Simulation summary

rev-vdW-DF2 gives the band of the Si-O stretch of OH bonded to Si (mixed with the motion of the slab's own bonds; the higher in wavenumber of 2 such; one mode per cell) at the reacting site before the step O-HfCl3* + H2O → O-HfCl2(OH)* + HCl (earlier: HfCl4 binds at O-H and loses Cl as HCl) on hydroxylated (101) face of α-cristobalite SiO<sub>2</sub> with 4.9 OH nm⁻² present as single silanols (slab model with a cell area of 1.6 nm²) (remark: such values missed their lab check in r2SCAN+rVV10) a harm. freq. of 961 cm^-1.
rev-vdW-DF2 predicts that the band of the free N-H stretch of hydrogen-bonded NH2 bonded to Hf and Si (the lower in wavenumber of 2 such; one mode per cell) at the reacting site after the step N-HfCl(NH2)2* + NH3 → N-Hf(NH2)3* + HCl (earlier: HfCl4 binds at N-H and loses Cl as HCl, then NH3 replaces the grafted group's Cl with NH2, releasing HCl (twice)) on (0001)-oriented β-Si<sub>3</sub>N<sub>4</sub> with 6.0 NH<sub>2</sub> and 6.0 NH surface species per nm² (slab model with a cell area of 1.5 nm²) (remark: such values missed their lab check in r2SCAN+rVV10; the product may have lower forms) has a harm. freq. of 3365 cm^-1.
rev-vdW-DF2 predicts that the band of the Al-O stretch of O bonded to two Al and Hf (mixed with the Al-O stretch of O bonded to three Al and Hf; one mode per cell) at the reacting site before the step HfCl3* → HfCl2* + Cl* (earlier: HfCl4 dissociates at its bond to Cl) on bare α-Al2O3(0001) (1.4 nm² cell) (remark: such values missed their lab check in r2SCAN+rVV10; other bonds also changed, which the equation doesn't show; less sure, as it couples to atoms that were held) has a harm. freq. of 721 cm^-1.
rev-vdW-DF2 gives the band of the bend of OH bonded to two Zn (one mode per cell) at the reacting site before the step O-HfCl3* + H2O → O-HfCl2(OH)* + HCl (earlier: HfCl4 binds at O-H and loses Cl as HCl) on amorphous InGaZnO<sub>4</sub> surface model (OH coverage = 6.9 nm⁻²) (slab model with a cell area of 1.2 nm²) (remark: such values missed their lab check in r2SCAN+rVV10; one small patch, and a learned potential made the glass; other bonds also changed, which the equation doesn't show) a harm. freq. of 791 cm^-1.
PBEsol at r2SCAN's lattice gives the Si-Mg pair (Si<sub>C</sub>–Mg<sub>Si</sub>) in 4H-CSi (4H polytype, charge +3, Cs symmetry, local vibrational mode: the 3rd highest of 4, mostly of atoms other than the defect's Si, in a phonon gap) (remark: its lab check passed, but had no case like this) a harm. freq. of 657 cm^-1.
r²SCAN predicts that the vacancy-P pair (V<sub>N</sub>–P<sub>N</sub>) in GaN (charge +3, Cs symmetry, local vibrational mode: the 3rd highest of 3, in a phonon gap) (remark: its lab check passed, but had no case like this) has a harm. freq. of 424 cm^-1.
GGA-PBEsol gives the band of the antisymmetric C-H stretch of CH3 bonded to N (3 modes per cell) at the reacting site after the step SiMe3(NMe2) → SiMe3* + NMe2* on Mo(110) with O occupying threefold hollows at half-monolayer coverage, (2×1) (slab model with a cell area of 1.1 nm²) (remark: such values missed their lab check in r2SCAN+rVV10; the product may have lower forms) an intensity-weighted mean harmonic frequency of 2975 cm^-1.
r2SCAN+rVV10 gives the band of the antisymmetric Hf-O stretch of OH bonded to two Hf (one mode per cell) at the reacting site before the step O-H* + O-HfCl3* → (O)2HfCl2* + HCl (earlier: HfCl4 binds at O-H and loses Cl as HCl) on amorphous HfO<sub>2</sub> surface model (OH coverage = 6.7 nm⁻²) (slab model with a cell area of 1.2 nm²) (remark: such values missed their lab check in r2SCAN+rVV10; one small patch, and a learned potential made the glass) a harm. freq. of 515 cm^-1.
rev-vdW-DF2 predicts that the band of the antisymmetric deformation of CH3 bonded to C (mixed with the scissor of CH2 bonded to C and N; 15 modes per cell) at the reacting site after the step Si-H* + Hf(NEt2)4 → Si-Hf(NEt2)3* + HNEt2 on hydrogen-terminated silicon (100)-(2×1) with one hydrogen atom at each end of every dimer (slab model with a cell area of 1.2 nm²) (remark: the product may have lower forms) has an intensity-weighted mean harmonic frequency of 1427 cm^-1.
GGA-PBEsol predicts that the band of the symmetric Si-C stretch of CH3 bonded to Ru and Si (one mode per cell) at the reacting site before the step SiMe3* → SiMe2* + Me* (earlier: SiMe3(NMe2) dissociates at its bond to NMe2) on bare Ru(0001) (1.0 nm² cell) (remark: such values missed their lab check in r2SCAN+rVV10) has a harm. freq. of 560 cm^-1.
PBEsol at r2SCAN's lattice predicts that the N-N pair (N<sub>O</sub>–N<sub>O</sub>) in α-quartz GeO<sub>2</sub> (charge +1, C1 symmetry, local vibrational mode: the highest of 5, mainly a stretch of N-N) (remark: its lab check passed, but had no case like this) has a harm. freq. of 1159 cm^-1.
r2SCAN+rVV10 predicts that the band of the antisymmetric deformation of GeH3 bonded to Ge (2 modes per cell) at the reacting site after the step GeH4(g) → GeH3* + H* (at the two atoms of one dimer (bare Ge and bare Ge)) on clean Ge(001)-(2×1) surface (slab model with a cell area of 2.6 nm²) (remark: the product may have lower forms) has an intensity-weighted mean harmonic frequency of 878 cm^-1 and a vibrational wavenumber in the harmonic approximation with hydrogen exchanged for deuterium of 624 cm^-1.